Calculated properties

r²SCAN predicts that polar orthorhombic (Pca21) ZrO$_{2}$ ((011) film, ε$_{biax}$ = +2%, homogeneous ferroelectric switching, layer-swapping path (polar to spacer, spacer to polar)) (remark: the same calculation in r2SCAN+rVV10 missed its lab check; real films switch at far lower fields) has an intrinsic E$_{c}$ from the steepest slope of the path (forward) of 9.3 MV/cm and a backward intrinsic coercive field (maximum-slope estimate from the switching path) of 9.1 MV/cm. r²SCAN predicts that wurtzite AlN with Zn on 16.7% of the cation sites and Hf on 16.7% of the cation sites ((0001) film at +1% biaxial strain, one quasi-random Al32Zn8Hf8N48 cell, uniform polarization reversal through the layered hexagonal structure) (remark: the same calculation in r2SCAN+rVV10 missed its lab check; real films switch at far lower fields) has an intrinsic E$_{c}$ from the steepest slope of the path (forward) of 23.9 MV/cm and a backward intrinsic coercive field (maximum-slope estimate from the switching path) of 23.5 MV/cm. r²SCAN predicts that Ge-substituted Pca2₁ Hf$_{0.75}$Zr$_{0.25}$O$_{2}$, 6.25% of cation sites (zero external stress, single Hf$_{23}$Zr$_{7}$Ge$_{2}$O$_{64}$ SQS cell, concerted ferroelectric switching via tetragonal geometry) (remark: the same calculation in r2SCAN+rVV10 missed its lab check; real films switch at far lower fields) has an intrinsic E$_{c}$ from the steepest slope of the path (forward) of 9.3 MV/cm and a backward intrinsic coercive field (maximum-slope estimate from the switching path) of 10.4 MV/cm. r²SCAN+rVV10 predicts that Hf$_{0.5}$Zr$_{0.5}$O$_{2}$:(Gd,F) in the polar Pca2₁ phase, 12.5% cation-site Gd and 6.25% anion-site F (stress-free, single Hf$_{14}$Zr$_{14}$Gd$_{4}$O$_{60}$F$_{4}$ special quasirandom structure, collective polarization reversal through the Pbcm intermediate with oxygen crossing the cation planes) (remark: this method missed its lab check; real films switch at far lower fields) has an intrinsic E$_{c}$ from the steepest slope of the path (forward) of 15.1 MV/cm and a backward intrinsic coercive field (maximum-slope estimate from the switching path) of 14.4 MV/cm. GGA-PBEsol gives N/Cl anion-codoped Pca21 ZrO$_{2}$, N on 1.56% and Cl on 1.56% of the anion sublattice (unclamped Zr$_{32}$O$_{62}$NCl supercell, homogeneous polarization inversion via centrosymmetric Pbcm, O shifting across the cation planes) (remark: the same calculation in r2SCAN+rVV10 missed its lab check; real films switch at far lower fields) an intrinsic E$_{c}$ from the steepest slope of the path (forward) of 13.5 MV/cm and a backward intrinsic coercive field (maximum-slope estimate from the switching path) of 13.4 MV/cm. r²SCAN predicts that o-ZrO$_{2}$ (Pca2₁, polar) with 3.12% of O sites vacant and uncompensated ((111) film strained 0% biaxially, Zr$_{32}$O$_{62}$ model cell, polarization reversed uniformly by way of the tetragonal structure) (remark: the same calculation in r2SCAN+rVV10 missed its lab check; real films switch at far lower fields) has an intrinsic E$_{c}$ from the steepest slope of the path (forward) of 10.8 MV/cm and a backward intrinsic coercive field (maximum-slope estimate from the switching path) of 10.9 MV/cm. DFT-LDA predicts that anion-doped polar o-ZrO$_{2}$ with 3.12% of the anion sites occupied by N and 1.56% of the O sites vacant as charge compensation (Zr$_{32}$O$_{61}$N$_{2}$ supercell of a (111) film at -2% biaxial strain, uniform switching path where polar and spacer layers trade places in function) (remark: the same calculation in r2SCAN+rVV10 missed its lab check; real films switch at far lower fields) has an intrinsic E$_{c}$ from the steepest slope of the path (forward) of 12.9 MV/cm and a backward intrinsic coercive field (maximum-slope estimate from the switching path) of 7.6 MV/cm. GGA-PBEsol gives Pca2₁ HfO$_{2}$ with La on 6.25% and Ta on 6.25% of the cation sites ((001) film, +2% biaxial strain, Hf$_{28}$La$_{2}$Ta$_{2}$O$_{64}$ SQS cell, homogeneous polarization switching with polar and spacer layers interchanged) (remark: the same calculation in r2SCAN+rVV10 missed its lab check; real films switch at far lower fields) an intrinsic E$_{c}$ from the steepest slope of the path (forward) of 28.9 MV/cm and a backward intrinsic coercive field (maximum-slope estimate from the switching path) of 25.0 MV/cm. DFT-LDA gives wurtzite GaN with 8.33% Ca and 8.33% Hf on the cation sublattice ((0001) layer under equibiaxial strain of -2%, one Ga$_{40}$Ca$_{4}$Hf$_{4}$N$_{48}$ special quasi-random cell, domain-wall-free polarity inversion through the h-BN-like layered structure) (remark: the same calculation in r2SCAN+rVV10 missed its lab check; real films switch at far lower fields) an intrinsic E$_{c}$ from the steepest slope of the path (forward) of 44.9 MV/cm and a backward intrinsic coercive field (maximum-slope estimate from the switching path) of 41.3 MV/cm. GGA-PBEsol gives Pca2₁ HfO$_{2}$ with Mg on 6.25% and Mo on 6.25% of the cation sites (zero external stress, single Hf$_{28}$Mg$_{2}$Mo$_{2}$O$_{64}$ SQS cell, concerted ferroelectric switching via tetragonal geometry) (remark: the same calculation in r2SCAN+rVV10 missed its lab check; the tetragonal structure is distorted; real films switch at far lower fields) an intrinsic E$_{c}$ from the steepest slope of the path (forward) of 12.8 MV/cm and a backward intrinsic coercive field (maximum-slope estimate from the switching path) of 13.7 MV/cm. r²SCAN predicts that polar orthorhombic (Pca21) HfO$_{2}$ with Eu on 12.5% of the cation sites and compensating vacancies on 3.12% of the O sites (stress-free, single Hf$_{28}$Eu$_{4}$O$_{62}$ special quasirandom structure, collective polarization reversal through the Pbcm intermediate with oxygen crossing the cation planes) (remark: the same calculation in r2SCAN+rVV10 missed its lab check; real films switch at far lower fields) has an intrinsic E$_{c}$ from the steepest slope of the path (forward) of 22.2 MV/cm and a backward intrinsic coercive field (maximum-slope estimate from the switching path) of 31.4 MV/cm. DFT-LDA gives polar orthorhombic (Pca21) HfO2 with N on 1.56% of the anion sites and F on 1.56% of the anion sites (stress-free, Hf32O62NF cell, uniform polarization reversal with the polar and spacer layers swapping roles) (remark: the same calculation in r2SCAN+rVV10 missed its lab check; another path to the same state is lower; real films switch at far lower fields) an intrinsic E$_{c}$ from the steepest slope of the path (forward) of 22.6 MV/cm and a backward intrinsic coercive field (maximum-slope estimate from the switching path) of 18.1 MV/cm. DFT-LDA predicts that wurtzite GaN with Ca on 16.7% of the cation sites and Sn on 16.7% of the cation sites (stress-free, one quasi-random Ga32Ca8Sn8N48 cell, uniform polarization reversal through the layered hexagonal structure) (remark: the same calculation in r2SCAN+rVV10 missed its lab check; real films switch at far lower fields) has an intrinsic E$_{c}$ from the steepest slope of the path (forward) of 29.5 MV/cm and a backward intrinsic coercive field (maximum-slope estimate from the switching path) of 28.4 MV/cm. r²SCAN+rVV10 gives polar orthorhombic (Pca21) HfO2 with Si on 3.12% of the cation sites and Ce on 3.12% of the cation sites (stress-free, one quasi-random Hf30SiCeO64 cell, uniform polarization reversal with the polar and spacer layers swapping roles) (remark: this method missed its lab check; another path to the same state is lower; real films switch at far lower fields) an intrinsic E$_{c}$ from the steepest slope of the path (forward) of 13.1 MV/cm and a backward intrinsic coercive field (maximum-slope estimate from the switching path) of 13.3 MV/cm. r²SCAN gives Pca2₁ ZrO$_{2}$ with Sc on 6.25% and W on 3.12% of the cation sites (stress-free, single Zr$_{29}$Sc$_{2}$WO$_{64}$ special quasirandom structure, collective polarization reversal through the Pbcm intermediate with oxygen crossing the cation planes) (remark: the same calculation in r2SCAN+rVV10 missed its lab check; real films switch at far lower fields) an intrinsic E$_{c}$ from the steepest slope of the path (forward) of 14.8 MV/cm and a backward intrinsic coercive field (maximum-slope estimate from the switching path) of 14.8 MV/cm. r²SCAN predicts that polar orthorhombic (Pca21) Hf$_{0.5}$Zr$_{0.5}$O$_{2}$ with Mg on 6.25% of the cation sites and compensating vacancies on 3.12% of the O sites ((001) film, +2% biaxial strain, Hf$_{15}$Zr$_{15}$Mg$_{2}$O$_{62}$ SQS cell, homogeneous polarization switching with polar and spacer layers interchanged) (remark: the same calculation in r2SCAN+rVV10 missed its lab check; real films switch at far lower fields) has an intrinsic E$_{c}$ from the steepest slope of the path (forward) of 24.9 MV/cm and a backward intrinsic coercive field (maximum-slope estimate from the switching path) of 21.1 MV/cm.